an Ru atom dissolved interstitially in amorphous Zr<sub>2</sub>Al<sub>2</sub>O<sub>7</sub> (charge 0 e, most stable site in each amorphous cell, cell-averaged) was studied in HSE06 on r2SCAN geometries (remark: not checked against measurements; a learned potential made the glass), where its solution energy (against a free Ru atom) equals -2.36 eV.
Within PBEsol on rescaled r2SCAN geometries, the bound H–vacancy pair, with the vacancy on the Ir site, in IrSi (Pnma) (H coordinated by 1 Ir and 1 Si, vacancy formation energy included, H referenced to H<sub>2</sub> gas and removed Ir to elemental Ir) (remark: not checked against measurements) is found to have a solution energy (without zero-point energy) of 1.67 eV and a solution energy (with zero-point energy from r2SCAN) of 1.74 eV.
Within r²SCAN, an Ag atom dissolved interstitially in amorphous W<sub>2</sub>N (relaxation started from the biggest holes in the network, averaged over sites) (remark: not checked against measurements; a learned potential made the glass; the glass settled further at some sites) is found to have a solution energy (against bulk Ag) of 1.43 eV.
The Mo<sub>Ni</sub> defect in NiSi (Pnma) was studied in r²SCAN (remark: not checked against measurements), where its solution energy (against bulk Mo and bulk Ni) equals 1.51 eV.
Within rev-vdW-DF2 on r2SCAN+rVV10 geometries, one Kr atom in vitreous SiO<sub>2</sub> (lowest-energy site in one cell, centered 3.57 Å from the nearest atom of the pristine glass, shortest contact Kr–O 3.58 Å) (remark: not checked against measurements; a learned potential made the glass) is found to have a solution energy (from the free gas, negative if bound) of -0.30 eV.
The N<sub>i</sub> defect in PtAl<sub>2</sub> (Fm-3m) (most stable position, N coordination: 4 Al + 1 Pt, N precursor: NH<sub>3</sub>, by-product: H<sub>2</sub>) was studied in PBEsol on rescaled r2SCAN geometries (remark: not checked against measurements; a lower, broken-up form of the interstitial isn't counted), where its solution energy (without zero-point energy) equals 2.35 eV and its solution energy (with zero-point energy from r2SCAN) equals 1.93 eV.
an Rh atom dissolved interstitially in amorphous SiO<sub>2</sub> (charge 0 e, most stable site in each amorphous cell, cell-averaged) was studied in PBEsol on r2SCAN geometries (remark: not checked against measurements; a learned potential made the glass), where its solution energy (against bulk Rh) equals 4.26 eV and its solution energy (against a free Rh atom) equals -2.41 eV.
Within HSE06 on r2SCAN geometries, an extra Mg atom in amorphous SiO2 of low density (charge 0, mean over cells' lowest sites) (remark: not checked against measurements; the glass is a bond-switching model) is found to have a solution energy (against a free Mg atom) of -1.00 eV.